Computed values

1. IrMoO₅ (iridium molybdenum oxide) (Amm2), aluminum replacing iridium, 1/4 substitution: PBEsol lattice constant a 3.734 Å, lattice constant b 3.844 Å, lattice constant c 12.29 Å, mean distance from the doped site to its 6 nearest neighbours 1.909 Å, change in volume per atom -1.935 %